Simulation summary

At the a photodiode's simulation (drift-diffusion, with HSE06's gap and AMSET on r²SCAN's bands) level, LaHfSbO6 (space group P312) shows a saturation current density of 1197.7 A/cm² and a quantum efficiency at 193 nm of 100 %.